{"compound": "4H-SiC", "system": "As_Si–Cl_C pair, C_h plus Si_h, net spin 0 μB at charge +2, 1 μB at charge +1, metastable at charge +2", "method": "r²SCAN", "remark": "depends on the cell's size; such barriers missed their lab check, and real ones can be far lower", "classical barrier for hole capture at charge state +1 (configuration-coordinate diagram) [eV]": 0.64}
{"compound": "monoclinic Ga2O3", "system": "Li_Ga–H_i pair, 4-fold O-coordinated Ga site, mean distance 1.84 Å, total magnetic moment 2 μB for q = +1 and 1 μB for q = 0", "method": "r²SCAN", "remark": "the host also self-traps holes; from an extrapolated curve; such barriers missed their lab check, and real ones can be far lower", "classical barrier for hole capture at charge state 0 (configuration-coordinate diagram) [eV]": 0.07, "Marcus-theory energy barrier to hole capture, initial charge 0 [eV]": 0.07}
{"compound": "bixbyite In2O3", "space_group": "Ia-3", "system": "Ag_In, In site with 6 O ligands, mean bond length 2.18 Å, net spin moment 1 μB when the charge is +1 and 0 μB when it is 0, metastable geometry at charge 0", "method": "HISS", "remark": "such barriers missed their lab check, and real ones can be far lower", "classical thermal barrier for electron capture from the 1D configuration-coordinate model, starting charge state +1 [eV]": 0.35, "Marcus barrier for electron capture in charge state +1 [eV]": 0.46}
{"compound": "hexagonal GaN", "system": "P_N–Vac_N pair, net magnetization 1 μB (q = +2), 0 μB (q = +1)", "method": "r²SCAN", "remark": "one charge is never the lowest (negative U); one charge would lose its carrier to a band; from an extrapolated curve; such barriers missed their lab check, and real ones can be far lower", "classical thermal barrier for electron capture from the 1D configuration-coordinate model, starting charge state +2 [eV]": 0.89, "Marcus barrier for electron capture in charge state +2 [eV]": 1.30, "Marcus-theory energy barrier to hole capture, initial charge +1 [eV]": 0.23}
{"compound": "w-AlN", "system": "W_Al, net magnetization 0 μB (q = +3), 1 μB (q = +2)", "method": "r²SCAN", "remark": "such barriers missed their lab check, and real ones can be far lower", "classical barrier for hole capture at charge state +2 (configuration-coordinate diagram) [eV]": 0.06, "Marcus-theory energy barrier to hole capture, initial charge +2 [eV]": 0.06}
{"compound": "monoclinic ZrO2", "space_group": "P21/c", "system": "Cl_O, 3-fold Zr-coordinated O site, mean distance 2.09 Å, total magnetic moment 0 μB for q = +1 and 1 μB for q = 0", "method": "HISS", "remark": "from an extrapolated curve; such barriers missed their lab check, and real ones can be far lower", "classical thermal barrier for electron capture from the 1D configuration-coordinate model, starting charge state +1 [eV]": 0.02, "Marcus barrier for electron capture in charge state +1 [eV]": 0.03}
{"compound": "rutile TiO2", "space_group": "P42/mnm", "system": "Cr on Ti's site, net spin 1 μB at charge +1 and 2 μB at charge 0", "method": "r²SCAN", "remark": "depends on the cell's size; the host also self-traps holes; from an extrapolated curve; such barriers missed their lab check, and real ones can be far lower", "classical barrier for hole capture at charge state 0 (configuration-coordinate diagram) [eV]": 0.03, "Marcus-theory energy barrier to hole capture, initial charge 0 [eV]": 0.03}
{"compound": "alpha-Al2O3", "space_group": "R-3c", "system": "Be_Al, net magnetization 3 μB (q = +2), 2 μB (q = +1)", "method": "HISS", "remark": "the spin is unsure; the carrier changes its orbital on the way; such barriers missed their lab check, and real ones can be far lower", "classical barrier for hole capture at charge state +1 (configuration-coordinate diagram) [eV]": 0.07, "Marcus-theory energy barrier to hole capture, initial charge +1 [eV]": 0.06}
{"compound": "ZrHfO4", "space_group": "Pc", "system": "C_O–H_i pair, O site, 2 Hf + 2 Zr neighbours at a mean 2.19 Å, net moment 1 μB at charge -2 and 0 μB at charge -3, metastable form at charge -2", "method": "HSE", "remark": "one charge is never the lowest (negative U); such barriers missed their lab check, and real ones can be far lower", "classical thermal barrier for electron capture from the 1D configuration-coordinate model, starting charge state -2 [eV]": 0.75, "Marcus barrier for electron capture in charge state -2 [eV]": 0.76}
{"compound": "monoclinic HfO2", "space_group": "P21/c", "system": "C_O–Sn_Hf pair, O site with 4 Hf ligands, mean bond length 2.20 Å, net spin moment 2 μB when the charge is 0 and 1 μB when it is -1, metastable geometry at charge 0", "method": "HSE", "remark": "one charge is never the lowest (negative U); from an extrapolated curve; such barriers missed their lab check, and real ones can be far lower", "classical thermal barrier for electron capture from the 1D configuration-coordinate model, starting charge state 0 [eV]": 1.15}